Simulation summary

formula; space group; case; theory; remark; shortest distance from F to its first shell of neighbours [Å]; longest distance from F to its first shell of neighbours [Å]
Ba₂ScGaO₄F₂; I4/mmm, No. 139; -1% (110) biaxial strain; LDA; doubtful; 2.034; 2.034